MgPbAsO₄Cl (C2/c) was studied in mBJ, where its calculated band gap equals 4.52 eV.
Ni₈Rh₄W₃Nb (I4/mmm) was studied in LDA, where its density of states within about 0.4 eV of the Fermi level equals 0.994 states/eV per atom.
Cd incorporated on the Bi sublattice in BiAu₇Ba₂ (P-4m2) (1-in-4 replacement) was studied in r²SCAN+rVV10, where its density of states within about 0.4 eV of the Fermi level equals 0.319 states/eV per atom.
Within HSE06, Se incorporated on the O sublattice (next to 1 Ge) in Bi₂Ge₃O₉ (P6₃/m) (1-in-18 replacement) is found to have a calculated widest gap near the Fermi level of 4.056 eV and a calculated gap between filled and empty levels of 4.056 eV.
K incorporated on the Li sublattice (site 2 of 2) in hexagonal lithium peroxide (P6₃/mmc) (1-in-16 replacement) was studied in r²SCAN, where its lattice constant a equals 3.284 Å, its lattice constant c equals 7.609 Å, its mean distance from the doped site to its 6 nearest neighbours equals 2.297 Å and its change in volume per atom equals 11.57 %.
Al substituting for In in Mg6RhIn2 (P31m) (1 in 12) was studied in PBEsol (remark: doubtful), where its density of states within about 0.4 eV of the Fermi level equals 0.377 states/eV per atom.
Ag substituting for Ni (site 3 of 3) in Co3Pd2Ni3 (P3m1) (8.33% Ag) was studied in PBEsol, where its density of states within about 0.4 eV of the Fermi level equals 1.179 states/eV per atom, its spin polarisation near the Fermi level equals -67.90 %, its net spin moment of the cell equals 31.05 μB and its largest spin moment on one atom equals 1.875 μB.
Within LDA, the (110) surface of NiAgAl2 (P4/mmm) (10.2 Å film) (remark: doubtful) is found to have a density of states within about 0.2 eV of the Fermi level of 0.335 states/eV per atom.
Neutral interstitial Ir in IrSc₃Y₃Te₂ (P31m) (supercell of 27 atoms) was studied in r²SCAN, where its largest shift of a host atom equals 1.309 Å.
Ni incorporated on the Pd sublattice (next to 4 Au, 7 Pd and 1 W) in AuPd₄W (Pmmm) (1-in-24 replacement) was studied in GAM (remark: doubtful: it includes the strain energy of another functional's geometry), where its substitution energy equals 0.44 eV.
Within r²SCAN+D3(BJ), In incorporated on the Mo sublattice (site 3 of 3) in Mo₃TiS₅Se₃ (Cm) (1-in-6 replacement) is found to have a substitution energy of 3.21 eV.
Within SevenNet-0 (machine-learned potential), ordered Ba₀.₇₅Ca₀.₂₅O (Pm-3m) is found to have a longitudinal speed of sound in a polycrystal of 4.688 km/s, a transverse speed of sound in a polycrystal of 2.547 km/s and an elastic Debye temperature of 309.6 K.
A neutral Ar interstitial defect in scandium antimonide (P6₃/mmc) (supercell of 32 atoms) was studied in r²SCAN+SOC, where its density of states within about 0.4 eV of the Fermi level equals 0.205 states/eV per atom.
Within PBEsol, a neutral Co-on-vanadium antisite in Co₂VMg (P4/mmm) (supercell of 32 atoms) is found to have a density of states within about 0.4 eV of the Fermi level of 0.900 states/eV per atom, a spin polarisation near the Fermi level of -3.97 %, a net spin moment of the cell of 7.995 μB and a largest spin moment on one atom of 1.265 μB.
A neutral Te vacancy in PdTe (R3m) (30-atom cell, Te-rich) was studied in HSE06 (remark: doubtful: it includes the strain energy of another functional's geometry), where its defect formation energy equals 1.66 eV.
Within PBEsol, Ge₄SeTeS₂ (Pm) is found to have a lattice constant a of 4.040 Å, a lattice constant b of 3.909 Å, a lattice constant c of 11.30 Å, a density of 5.224 g/cm³, a mean distance to the nearest neighbour of 2.549 Å and a mean distance from Te to its 6 nearest neighbours of 2.871 Å.
The (110) surface of RuCuZn2 (Fm-3m) (4.2 Å film) was studied in N12 (remark: doubtful: it includes the strain energy of another functional's geometry), where its surface energy equals 1.46 J/m2.
Within HSE06, L12 Pt₃Mn is found to have a density of states within about 0.4 eV of the Fermi level of 0.500 states/eV per atom, a spin polarisation near the Fermi level of 14.63 % and a largest spin moment on one atom of 4.299 μB. Experiment gives it an ordered moment of 3.6 μB (Cu3Au type, for Mn, 77 K, neutron diffraction and magnetization).
Pb incorporated on the In sublattice in InAu₂Ni₂ (C2/c) (1-in-6 replacement) was studied in r²SCAN+SOC (remark: doubtful: it includes the strain energy of another functional's geometry), where its substitution energy equals 1.02 eV.
Within BEEF-vdW, Ni₂Cu₃FePd (P1) (remark: doubtful: it includes the strain energy of another functional's geometry) is found to have an energy of mixing from PdCu4Ni2 and PdFe4Ni2 in the P-1 structure of 14.75 meV/atom.
MoNb₂Si₂ (P4/mbm) was studied in HSE06, where its density of states within about 0.4 eV of the Fermi level equals 0.474 states/eV per atom.
Within r²SCAN, a neutral C-on-I antisite in Ba₂CN₂I₂ (C2/m) (supercell of 28 atoms) is found to have a mean outward shift of the defect site's first shell of neighbours of -0.042 Å and a largest shift of a host atom of 0.255 Å.
RbCdSbBr2Cl4 (C2) was studied in PBEsol (remark: doubtful), where its mean electron mass equals 1.19 m_e.
As incorporated on the Sn sublattice in SnZnCu₄ (F-43m) (1-in-4 replacement) was studied in r²SCAN (remark: doubtful), where its substitution energy equals 0.59 eV.